formula, theory, remark, valence offset (film less substrate) [eV], conduction offset (film less substrate) [eV]
rhombohedral NaHoS2(10-14) covered by rhombohedral NaYS2(10-14), r2SCAN+rVV10 with HSE06 band edges, 4f levels left out, -0.126, -0.0544
hexagonal PrBr3(11-20) covered by monoclinic ZrO2(110), r2SCAN+rVV10 with HSE06 band edges, 4f levels left out, 1.04, 1.93
rhombohedral KNdTe2(0001) covered by tetragonal Ca4As2O(101), r2SCAN+rVV10 with HSE06 band edges, 4f levels left out, 0.916, 1.19
Fm-3m NaBr(110) on I-42d AgGaSe2(101), r2SCAN+rVV10 with HSE06 band edges, -, -1.79, 2.16